Calculated properties

Compound  Space group  Functional  Lattice parameter a [angstrom]  c-axis length [angstrom]  Volumetric mass density [g/cc]  Mean nearest-neighbour (NN) spacing [angstrom]  Shortest Ge–X distance (X in the first shell) [angstrom]  Maximum distance from Ge to its first-shell neighbors [angstrom]
Rh8Ge  I4/mmm  r2SCAN  8.061  3.817  11.99  2.685  2.684  2.694